Calculated properties

According to r2SCAN meta-GGA, InAs in F-43m (in tension along [210], other stresses relaxed) has a transverse strain (perpendicular to the load and to [001], at 1% tensile strain) of -0.2 %, a transverse strain (perpendicular to the load and to [001], at 2.5% tensile strain) of -0.4 %, a transverse strain (perpendicular to the load and to [001], at 5% tensile strain) of -0.7 %, a transverse strain (perpendicular to the load and to [001], at 7.5% tensile strain) of -0.8 %, a transverse strain (perpendicular to the load and to [001], at 10% tensile strain) of -0.9 % and a transverse strain (perpendicular to the load and to [001], at 12.5% tensile strain) of -0.8 %.
According to r2SCAN on HSE06 geometries, Al-site Be in aluminum nitride AlN (charge 0, spin 1/2, about C3v symmetry, nucleus: N with 3 Al at 1.88 to 1.89 Å, with the most spin) has a quadrupole coupling eQVzz/h of ¹⁴N of 5.38 MHz and a net spin on the atom (in its Voronoi cell) of 0.727 electrons.
At the HSE06 ΔSCF on r2SCAN geometries level, Ca on Ga's site next to interstitial Ga in beta-Ga2O3 in C2/m (charge +2, on the Ga site with 4 O at 1.84 to 1.87 Å and the Ga site with 6 O at 1.94 to 2.07 Å, atom: Ga with 4 O at 1.77 to 1.89 Å, part of the defect) (remark: such values missed their lab check, which had only other elements) shows a core-level Ga 2p binding-energy shift (relative to the mean over Ga's sites in the perfect crystal) of 1.26 eV.
According to optB88-vdW//rev-vdW-DF2, the elementary step AlH2I* → AlHI* + H* on the Al/Cu-terminated η2-CuAl(001) surface, with cell axes ordered b < c < a (remark: this method puts whole depositions too far uphill) has a reaction energy (each species adsorbed separately) of 0.08 eV.
At the HSE06 (partly with r2SCAN force constants) + T-matrix and Boltzmann transport level, Zn-site C in zinc telluride ZnTe (neutral, 1e20 defects/cm³) (remark: the same calculation in r2SCAN missed its lab check; from a small supercell, whose images affect the defect strongly) shows a lattice thermal conductivity at 300 K (free paths limited by boundaries to 20 nm) of 2.33 W/(m K), a lattice thermal conductivity at 300 K (free paths limited by boundaries to 100 nm) of 4.28 W/(m K) and a lattice thermal conductivity at 300 K (free paths limited by boundaries to 1000 nm) of 7.17 W/(m K).
At the HSE06 hybrid DFT level, interstitial Ru (Ru_{i}) diffusion in bixbyite Y2O3 (path: the lowest for long-range travel, charge +2) (remark: a change of spin could lower the barrier; the supercell may bias an open shell's anisotropy; not checked against measurements) shows a slope of the migration barrier with tensile biaxial strain in the (001) plane (minimum over orientations) of -191 meV/%, a slope of the migration barrier with tensile biaxial strain in the (001) plane (maximum over orientations) of 107 meV/%, a slope of the migration barrier with tensile strain under uniaxial stress along [110] (minimum over orientations) of -163 meV/% and a slope of the migration barrier with tensile strain under uniaxial stress along [110] (maximum over orientations) of 104 meV/%.
According to rev-vdW-DF2, an ordered monolayer of the carboxylic acid C5H10O2 (R-COOH → RCOO* + ½ H2, R = butyl) on clean rhenium (0001) surface (4.36 molecules per nm², 2 per cell) (remark: not checked against measurements) has a reaction energy per molecule (from the uncoated surface and the gas, negative if favourable) of -1.80 eV, a reaction energy per area (from the uncoated surface and the gas, negative if favourable) of -7.8 eV/nm² and a work function of the uncoated surface of 5.28 eV.
At the r2SCAN meta-GGA level, the cadmium sulfide CdS in F-43m (in tension along [110], other stresses relaxed) shows a true tensile stress (at 15% tensile strain) of 5.30 GPa, a true tensile stress (at 17.5% tensile strain) of 5.48 GPa, a true tensile stress (at 20% tensile strain) of 5.42 GPa and a true tensile stress (at 22.5% tensile strain) of 4.61 GPa.
According to rev-vdW-DF2, 1,3-cyclohexadiene dissociation (C6H8* → cyclo-CH2CHCHCHCHCH* + H*) on Rh(100) (chd: 1,3-cyclohexadiene) (remark: not checked against measurements) has a reaction energy (each species adsorbed separately) of -0.64 eV.
According to r2SCAN+rVV10, the band of the Ga-O stretch of OH bonded to Ga (6 modes per cell) on GaAs(110) with 1 ML OH atop surface Ga and 1 ML H atop surface As (one per site) (1.4 nm² cell) has a harmonic wavenumber of the band's lowest mode of 618 cm-1 and a harmonic wavenumber of the band's highest mode of 632 cm-1.
According to PBEsol on r2SCAN+rVV10 geometries, perovskite SrTiO3 with 1 Sr replaced by Nd and 1 Ti by Al in a supercell of 8 formula units (one quasi-random cell, stress-free, space group P1, pseudocubic axes a ≤ b ≤ c) (remark: this method missed its lab check) has an optical permittivity along a of 5.93, an optical permittivity along b of 5.98 and an optical permittivity along c of 5.98.
According to r2SCAN+rVV10, GaN (wurtzite), Be content 16.7% and Ge content 16.7% of cation sites (stress-free, one quasi-random Ga32Be8Ge8N48 cell, uniform polarization reversal through the layered hexagonal structure) has a volume per cation site (at the transition state) of 21.30 Å³, a c/a ratio (at the transition state) of 1.495 and a calculated band gap (at the transition state) of 1.39 eV.
At the RPBE on r2SCAN+rVV10 geometries level, a shorted capacitor of wurtzite Al0.67Sc0.33N (0001) on Pt(111) and under Ti(0001) (8 cation planes thick, ordered alloy with zigzag chains of the rarer cation, fcc Pt and hcp Ti strained to fit the film, single domain, polarized toward the top interface) (remark: not checked against measurements; an electrode reconstructed; an interface reacted) shows an out-of-plane electric field in the film (negative if it opposes the polarization) of -3.3 MV/cm.
According to HSE06 hybrid DFT, the complex formed by Zr-site Ta and Zr-site Sc in m-ZrO2 (charge +1, spin 1/2, about C1 symmetry, nucleus: O with 1 Sc at 2.06 Å and 2 Zr at 2.07 to 2.12 Å, 2.84 Å from the atom with the most spin) has a net p spin on the atom (in its PAW sphere) of 0.035 electrons.
At the r2SCAN meta-GGA level, Zn on Hf's site in HfZrO4 in Pc (net spin 0 μB at charge 0 and 1 μB at charge -1) (remark: one charge is never the lowest (negative U); this method missed its lab check) shows a transition level above valence band (0/-1) of 0.73 eV and a transition level below conduction band (0/-1) of 3.74 eV.
At the binary-encounter-Bethe (BEB) theory on G0W0 levels//ωB97X-D3(BJ) level, gaseous Ru(MeCp)2 (name: bis(methylcyclopentadienyl)ruthenium) (remark: not checked against measurements) shows a total electron-impact ionization cross section at 8 eV of 0.379 Å², a total electron-impact ionization cross section at 10 eV of 2.19 Å², a total electron-impact ionization cross section at 12 eV of 4.45 Å², a total electron-impact ionization cross section at 15 eV of 8.87 Å², a total electron-impact ionization cross section at 20 eV of 17.0 Å² and a total electron-impact ionization cross section at 30 eV of 28.3 Å².
At the DD-PBE0 on HSE06 geometries level, the complex formed by a Ge vacancy and substitutional Sb in Ge (at the measured lattice, charge -1, spin 1, about C3v symmetry, nucleus: Ge with 4 Ge at 2.45 to 2.50 Å, 2.5 Å from the atom with the most spin, mean of 6 alike) (remark: the ground state is unsure; probably depends on the cell's size) shows a net spin on the atom (in its Voronoi cell) of 0.050 electrons.
At the HSE06//r2SCAN+rVV10 level, the removal of one surface atom as H2O(g) on reconstructed α-cristobalite SiO2(101) with NH2, after adsorbing 0.6 HF per nm² (1.63 nm² cell) (remark: not checked against measurements; an upper bound; the surface is metastable, as it has a lower form) shows a removal energy (at the easiest site found, with any ligands taken from the surface) of 4.10 eV.
At the r2SCAN+rVV10 level, Ti-doped orthorhombic Pbcn HfO2 with 12.5% of cation sites doped (clamped to the polar phase's (001) plane at -2% biaxial strain, in its own lowest orientation, one quasi-random Hf28Ti4O64 cell) shows a mean Bader charge of Ti of 2.38 e, a mean Bader charge of Hf of 2.74 e and a mean Bader charge of O of -1.35 e.
According to DD-RSH-CAM, Ba-site Ag in tetragonal TiBaO3 in P4mm (remark: the perfect host is probably unstable at 0 K) has a distance from the Ag atom to its nearest neighbour, O (charge +1) of 1.97 Å, a displacement of the Ag atom from the lattice site (charge +1) of 1.42 Å, a distance from the Ag atom to its nearest neighbour, O (charge -1) of 2.62 Å and a displacement of the Ag atom from the lattice site (charge -1) of 0.26 Å.
At the LAK on r2SCAN geometries level, CdTe (F-43m) with N on 3.12% of the Te sites (4.5×10²⁰ cm⁻³) (periodic array of neutral dopants, at the undoped r2SCAN+rVV10 lattice, no spin-orbit coupling) (remark: the same calculation in HSE06 missed its lab check) shows a calculated change in the band gap (undoped host with as many holes in jellium) of 0.007 eV, a rise of the absorption edge (undoped host with as many holes in jellium) of 0.257 eV, an optical effective mass (undoped host with as many holes in jellium) of 0.622 m_e and a unscreened plasma energy (undoped host with as many holes in jellium) of 1.00 eV.
According to HSE06 ΔSCF on r2SCAN+rVV10 geometries, a surface Ga atom (bonded to 3 O, and to N of the adsorbate; 1.1 Å below the adsorbate-free surface's top heavy atom) beside intact adsorbed SiH2(NHtBu)2 on OH-terminated amorphous InGaZnO4 (6.9 OH nm⁻²) (coverage 0.43 per nm²) (remark: its lab check passed, but had no case like this; one small patch, and a learned potential made the glass; the surface is metastable, as it has a lower form; its calibration, in a metal, may not carry over; a bond of the surface opens) has a core-level Ga 2p3/2 binding energy (from the vacuum level of the adsorbate-free surface, calibrated to one measured line) of 1122.39 eV.
According to r2SCAN + harmonic transition-state theory, a near-interface Si dangling bond with three O back-bonds at SiO2/Si-strained Si0.5Ge0.5(001) (3.6 Å into the amorphous SiO2 from interface 2, total charge 0, reaction: Si-H + HCl → Si-Cl + H2) (remark: one path at one site in one model; only H's modes are counted; no tunnelling; not checked against measurements) has a kinetic isotope effect on the forward rate, hydrogen over deuterium (at 125 °C) of 2.4 and a kinetic isotope effect on the forward rate, hydrogen over deuterium (at 400 °C) of 1.9.
According to optB88-vdW//rev-vdW-DF2, NH3* → NH2* + H* on Ru(10-15) with 1.2 chd per nm² (1.69 nm² cell, chd: 1,3-cyclohexadiene) (remark: the same calculation in rev-vdW-DF2 missed its lab check on clean surfaces' barriers) has an activation barrier from the adsorbed reactant of 1.02 eV and a reverse activation barrier from the separately adsorbed products of 1.63 eV.